First-principles data

r²SCAN+rVV10 run on hydroxylated monoclinic HfO2(001) surface (7.6 bridging OH/nm²), C atom (in C9H17N2Zr; bonded to 3 H, N and Zr) of the adsorbed product of the step O-H* + ZrCp(NMe2)3 → O-Zr(C5H5)(NMe2)2* + HNMe2, surface coverage 0.95 nm⁻² (remark: the product may have lower forms) finished: shortest C-H bond distance = 1.09 angstrom, longest C-H bond distance = 1.13 angstrom, C–N bond length = 1.46 angstrom, C–Zr bond length = 2.67 angstrom, height above the topmost non-hydrogen atom of the adsorbate-free surface = 1.7 angstrom
r²SCAN+rVV10 run on pristine W(110), C atom (bonded to 3 H and Al) of intact adsorbed AlMe2(OiPr), surface coverage 0.88 nm⁻² (remark: at best metastable, as a reacted form is lower) finished: shortest C-H bond distance = 1.09 angstrom, longest C-H bond distance = 1.10 angstrom, C–Al bond length = 1.96 angstrom, height above the topmost non-hydrogen atom of the adsorbate-free surface = 3.9 angstrom
r²SCAN+rVV10 run on hydroxylated monoclinic ZrO2(-111), with 4.5 bridging OH per nm², C atom (in C7H12NZr; bonded to 3 H and N; one of 2 alike) of the adsorbed product of the step O-Zr(C5H5)(NMe2)2* → O-ZrH(C5H5)(NMe2)* + MeN=CH2 (earlier: ZrCp(NMe2)3 binds at O-H and loses NMe2 as HNMe2), coverage 0.75 per nm² (remark: the product may have lower forms) finished: shortest C-H bond distance = 1.09 angstrom, longest C-H bond distance = 1.10 angstrom, C–N bond length = 1.46 angstrom, height above the topmost non-hydrogen atom of the adsorbate-free surface = 1.7 angstrom
r²SCAN+rVV10 run on O(2×2)/Ru(0001) surface with hcp-site O at 1/4 ML coverage, C atom (bonded to 2 H, N and C; one of 2 alike) of intact adsorbed HNEt2, surface coverage 0.99 nm⁻² finished: shortest C-H bond distance = 1.09 angstrom, longest C-H bond distance = 1.10 angstrom, C–N bond length = 1.49 angstrom, bond length d(C-C) = 1.51 angstrom, height above the topmost non-hydrogen atom of the adsorbate-free surface = 2.0 angstrom